DFT results

orthorhombic RbNaSn2O2F6 (No. 62) / HSE06 hybrid DFT / calculated VBM–CBM gap: 4.83 eV
monoclinic BiAsO3 (No. 14) / r2SCAN+rVV10 / ΔH_f: -1.40 eV per atom